DFT results

amorphous phase of In-Ga-Zn-O with 2:1:1 cation stoichiometry, O atom (neighbours In at 2.07 Å (which has 5 O), In at 2.23 Å (6 O), In at 2.27 Å (6 O), In at 2.39 Å (5 O); 2.26 Å from the defect) at an O vacancy (charge +2; the missing O was bonded to 3 In and 1 Ga; nearest metals In at 2.2 Å, In at 2.3 Å, Ga at 2.4 Å, In at 2.5 Å and In at 3.3 Å)
functional: HSE06 on r2SCAN geometries
remark: such values missed their lab check; a learned potential made the glass
¹⁷O quadrupolar coupling constant C_Q: 2.58 MHz
quadrupolar asymmetry parameter η_Q: 0.74